[r2SCAN+U] CuMgZnF6 [No. 102]: maximum integrated spin magnetization within an atomic sphere = 0.83 μ_B, energy difference E_non-AM − E_AM between the most stable non-altermagnetic and altermagnetic orders = -1.2 meV per magnetic atom